| formula | space group | case | theory | remark | cell length a [Å] | theoretical density [g/cm3] | (V − V<sub>0</sub>)/V<sub>0</sub> [%] | measured |
|---|---|---|---|---|---|---|---|---|
| α-N | Pa-3 | at 1 GPa | HSE06+D3 | doubtful: the pseudopotential, basis or grid may have caused an error | 5.285 | 1.261 | -13.49 | N (cubic, Pa-3) at ambient pressure: a = 5.66 Å; N2 (α, cubic, Pa-3) at ambient pressure: density 1.02 g/cm³ (X-ray) |